DFT results

We ran HSE06+D3 on a sheet of Na2PdCl6 [R-3] (3 layers) and found that its calculated direct band gap is 3.036 eV. We ran PBEsol on Ti$_{2}$NiAl [P4/mmm, no. 123] and found that its density of states within about 0.4 eV of the Fermi energy is 1.066 states/eV per atom. When a diiron phosphide(001) slab [Pnma, no. 62] (12.9 Å thick) is calculated with HSE06 (remark: doubtful: it includes the strain energy of another functional's geometry), the surface energy σ is 1.1 J/m². We ran HSE12 on the (110) surface of Pd4In3Al [P4/mmm] (11.1 Å film) and found that its density of states within about 0.2 eV of the Fermi energy is 0.271 states/eV per atom.